Compound; System; Method; Remark; Infrared intensity (per cell, field normal to the surface) [km/mol]
Q³ α-cristobalite SiO₂(101) surface (4.9 SiOH nm⁻²); "band of the skeletal bend at CH bonded to two C and Mg (mixed with the bend of CH bonded to two C and Mg; the higher in wavenumber of 2 such; 2 modes per cell) at the reacting site after the step O-SiMe3* + MgCp2 → O-Mg(C5H5)* + Si(C5H5)Me3 (earlier: SiMe3(NMe2) binds at O-H and loses NMe2 as HNMe2), 1.6 nm² cell"; GGA-PBEsol; "not checked against measurements; the product may have lower forms"; 4.1